We ran DFT (PBE) on NiRu₃Si₈ (#221) (remark: doubtful: the cell and its end members may not have kept one structure) and found that its energy of mixing from NiSi2 and RuSi2 in the Fm-3m structure is -40.41 meV/atom.
When NiRuSi₄ (#123) is calculated with LAK (remark: doubtful: it includes the strain energy of another functional's geometry), the energy of mixing from NiSi2 and RuSi2 in the Fm-3m structure is -62.99 meV/atom.